[r2SCAN] USiO4 (I41/amd): total magnetic moment per atom = 0.00 Bohr magnetons per atom
[r2SCAN] CsLiIn (I-42m): density = 3.80 g/cm^3, decomposition energy ΔEd (compound minus competing phases) = 105 meV/atom, E_coh = 1.71 eV atom⁻¹
[r2SCAN] K2NaN (Fm-3m): calculated bandgap energy = 0.00 eV
[r2SCAN] inverse spinel nickel ferrite (Imma): cell volume per atom = 10.2 Å^3/atom
[PBE] EuCo2P2 (I4/mmm): total magnetic moment per atom = 0.00 Bohr magnetons per atom
[r2SCAN+rVV10] K2H2S3O11 (C2): cell volume per atom = 14.4 Å^3/atom
[PBE] SrBe2F6 (I4/mcm): calculated bandgap energy = 7.46 eV
[r2SCAN] KFeAs2 (P21/m): largest atom-resolved magnetic moment = 2.95 μ_B, magnetization = 0.00 T, absolute value of the spin polarization at EF = 0.0 %, energy of the lowest non-ferromagnetic order relative to the ferromagnetic state = -242 meV per magnetic atom
[r2SCAN+U] RbMnF4 (C2/m): density = 3.78 g/cm^3, decomposition energy ΔEd (compound minus competing phases) = 13 meV/atom
[r2SCAN] LaYB4C4 (P4/m): G-modulus = 120 GPa, elastic modulus (E) = 294 GPa
[HSE06] Cs2PtP2 (Cmcm): calculated bandgap energy = 1.50 eV
[r2SCAN+U+rVV10] VF3 (vanadium(III) fluoride) (Imma): density = 3.46 g/cm^3, decomposition energy ΔEd (compound minus competing phases) = 17 meV/atom [observed: VF3 (R-3c): density 3.363 g/cm³ (292 K)]
[G0W0 from r2SCAN, before the exciton] NaYSi2O6 (P21/c): calculated QP gap Eg (G₀W₀, no e–h interaction) = 7.95 eV
[r2SCAN] LaCuSb2 (P4/nmm): bulk modulus K = 70 GPa
[r2SCAN] Rb2SrHfO4 (P2/c): enthalpy of formation = -2.75 eV atom⁻¹
[r2SCAN linear response, mean field] Sr2PbCu2O5 (Cm): mean-field Néel temperature T_N from linear-response theory = 412 K